Calculated properties

DFT-LDA run on NbNi5 (F-43m), at 2 GPa finished: density of states within about 0.2 eV of the Fermi level = 0.734 states/eV per atom
r2SCAN meta-GGA run on LaZnInGa2 (Imm2), on the lattice of LaAuInGa2 finished: density of states within about 0.2 eV of the Fermi level = 0.273 states/eV per atom, Drude plasma energy (mean over directions) = 3.527 eV, resistivity times mean free path, ρλ (mean over directions) = 29.73 10⁻¹⁶ Ω m²